Calculated properties

* the gas-phase dissociative ionization e⁻ + CoI(CO)3 → Co(CO)3⁺ + I + 2 e⁻: CCSD(T)//ωB97X-D3(BJ) (remark: not checked against measurements; some of this molecule's thresholds have a large triples correction; a ground state's spin is unsure) thermochemical threshold energy at 0 K 9.68 eV
* gaseous B(OiPr)2, name: diisopropoxoboron: binary-encounter-Bethe (BEB) theory on G0W0 levels//ωB97X-D3(BJ) (remark: this method missed its lab check) peak total electron-impact ionization cross section 22.4 Å²
* zinc blende SiGe, vacancy-P pair (V(Si)–P(Ge)), chemically ordered alloy, total spin moment of 0 μ_B in the +1 charge state and 1 μ_B in the 0 charge state: DD-r2SCAN mass-weighted displacement ΔQ between the charge states (+1/0) 3.84 amu^½ Å, largest displacement of an atom between the charge states (+1/0) 0.25 Å
* first transition state in the aqueous cleavage of the Si-O bond of SiH3-OH by OH⁻, 3 further explicit waters, etchant at 1 mol/L, associative path; at this point: Si-O forms: B3LYP-D4/C-PCM Si-O distance (bond to the leaving group) 1.674 Å, magnitude of the imaginary frequency 147 cm-1, Si-O distance (forming bond) 2.471 Å, angle between the forming bond and the bond to the leaving group 78 degrees